r2SCAN meta-GGA run on FeAsSe [Pmn21] finished: average Fe Bader charge = 0.52 e, average As Bader charge = -0.07 e, average Se Bader charge = -0.45 e
r²SCAN+rVV10 run on SnMg2Br6 [P-31m, No. 162] finished: average Mg Bader charge = 1.71 e, average Sn Bader charge = 1.18 e, average Br Bader charge = -0.77 e
r²SCAN+U run on MnNiTb2O6 [P21/c, No. 14] finished: average Tb Bader charge = 2.21 e, average Ni Bader charge = 1.33 e, average Mn Bader charge = 1.97 e, average O Bader charge = -1.29 e
r2SCAN meta-GGA run on CuPt [P-6m2, No. 187] finished: average Pt Bader charge = -0.33 e, average Cu Bader charge = 0.33 e
r²SCAN+rVV10 run on CuNaKBr3 [P21/m, No. 11] finished: average K Bader charge = 0.84 e, average Na Bader charge = 0.87 e, average Cu Bader charge = 0.47 e, average Br Bader charge = -0.73 e
r2SCAN meta-GGA run on Fe2YGeC [Cmcm, No. 63] finished: average Y Bader charge = 1.82 e, average Fe Bader charge = 0.25 e, average Ge Bader charge = -0.78 e, average C Bader charge = -1.55 e
r2SCAN meta-GGA run on PdRuY4 [C2/c, No. 15] finished: average Y Bader charge = 1.25 e, average Ru Bader charge = -2.43 e, average Pd Bader charge = -2.56 e
r2SCAN meta-GGA run on CuPd4Y5 [P4/mmm, No. 123] finished: average Y Bader charge = 1.62 e, average Pd Bader charge = -1.66 e, average Cu Bader charge = -1.47 e
r²SCAN+rVV10 run on TlAg2SnCl8 [P-1] finished: average Tl Bader charge = 0.97 e, average Ag Bader charge = 0.67 e, average Sn Bader charge = 2.11 e, average Cl Bader charge = -0.55 e
r2SCAN meta-GGA run on BaAu2Al3 [C2/m] finished: average Ba Bader charge = 1.26 e, average Au Bader charge = -2.66 e, average Al Bader charge = 1.35 e
r2SCAN meta-GGA run on RbK2ZrF7 [Cm] finished: average Rb Bader charge = 0.92 e, average K Bader charge = 0.90 e, average Zr Bader charge = 2.87 e, average F Bader charge = -0.80 e
r2SCAN meta-GGA run on EuLaH5 [I41md, No. 109] finished: average La Bader charge = 1.82 e, average Eu Bader charge = 1.51 e, average H Bader charge = -0.67 e
r2SCAN meta-GGA run on Ga3Ru2Mg3 [P-62m, No. 189] finished: average Mg Bader charge = 1.40 e, average Ru Bader charge = -1.20 e, average Ga Bader charge = -0.48 e
r²SCAN+U run on TcNpBaO6 [P312, No. 149] finished: average Ba Bader charge = 1.70 e, average Np Bader charge = 2.77 e, average Tc Bader charge = 2.13 e, average O Bader charge = -1.10 e
r²SCAN+rVV10 run on BaAsS2 [P21/c, No. 14] finished: average Ba Bader charge = 1.50 e, average As Bader charge = 0.49 e, average S Bader charge = -1.00 e
r2SCAN meta-GGA run on NaCl-type zirconium monoarsenide finished: average Zr Bader charge = 1.67 e, average As Bader charge = -1.67 e
r2SCAN meta-GGA run on Ag3Bi4S8 [C2/m] finished: average Ag Bader charge = 0.51 e, average Bi Bader charge = 1.36 e, average S Bader charge = -0.87 e
r2SCAN meta-GGA run on Ag3Pd3Sc2 [P63/mmc, No. 194] finished: average Sc Bader charge = 1.65 e, average Pd Bader charge = -0.67 e, average Ag Bader charge = -0.44 e
r2SCAN meta-GGA run on CsH3Se2O8 [P21/c, No. 14] finished: average Cs Bader charge = 0.94 e, average H Bader charge = 0.66 e, average Se Bader charge = 2.94 e, average O Bader charge = -1.10 e
r2SCAN meta-GGA run on GaPt3La4 [Pmm2, No. 25] finished: average La Bader charge = 1.44 e, average Pt Bader charge = -1.60 e, average Ga Bader charge = -0.94 e
r2SCAN meta-GGA run on Hf2ZrIn3 [Cmmm] finished: average Hf Bader charge = 0.78 e, average Zr Bader charge = 0.89 e, average In Bader charge = -0.82 e
r²SCAN+U run on Cu2VO5H [P212121, No. 19] finished: average Cu Bader charge = 1.30 e, average V Bader charge = 2.29 e, average O Bader charge = -1.10 e, average H Bader charge = 0.63 e
r2SCAN meta-GGA run on NbGaCa4O8 [P21/c, No. 14] finished: average Ca Bader charge = 1.59 e, average Ga Bader charge = 1.86 e, average Nb Bader charge = 2.82 e, average O Bader charge = -1.38 e
r2SCAN meta-GGA run on ZnFe13Pr6 [I4/mcm, No. 140] finished: average Pr Bader charge = 0.95 e, average Fe Bader charge = -0.31 e, average Zn Bader charge = -1.61 e
r2SCAN meta-GGA run on Sn2Na3ClF6 [R-3c, No. 167] finished: average Na Bader charge = 0.90 e, average Sn Bader charge = 1.51 e, average Cl Bader charge = -0.81 e, average F Bader charge = -0.82 e
r2SCAN meta-GGA run on ordered Mg0.5Hg0.25Cd0.25S [I-42m, No. 121] finished: average Mg Bader charge = 1.68 e, average Hg Bader charge = 0.59 e, average Cd Bader charge = 0.94 e, average S Bader charge = -1.22 e
r2SCAN meta-GGA run on CoTiSc [P4/nmm, No. 129] finished: average Sc Bader charge = 1.39 e, average Ti Bader charge = 0.99 e, average Co Bader charge = -2.37 e
r2SCAN meta-GGA run on ordered Ba0.75Sr0.25 [Cmcm, No. 63] finished: average Ba Bader charge = 0.17 e, average Sr Bader charge = -0.50 e
r²SCAN+rVV10 run on Ga2TeS4 [I4/m, No. 87] finished: average Ga Bader charge = 1.30 e, average Te Bader charge = 0.69 e, average S Bader charge = -0.82 e
r2SCAN meta-GGA run on V9Se8 [P1, No. 1] finished: average V Bader charge = 0.95 e, average Se Bader charge = -1.07 e
r2SCAN meta-GGA run on Pt3CrV [C2/c, No. 15] finished: average V Bader charge = 1.26 e, average Cr Bader charge = 0.99 e, average Pt Bader charge = -0.75 e
r²SCAN+rVV10 run on C18H18N2S2 [Cc] finished: average C Bader charge = 0.04 e, average H Bader charge = 0.10 e, average N Bader charge = -1.31 e, average S Bader charge = 0.06 e